DFT results

r2SCAN+rVV10 predicts that a bilayer of α-In2Se3-type In2Te3 (fourfold side down) sliding from AbBcA BcCaB to AbBcA CaAbC stacking (sites lettered from the bottom, anions in capitals) (remark: not checked against measurements) has a magnitude of the electrostatic potential step across a lone α-In2Se3-type In2Te3 layer on this lattice of 1.005 V.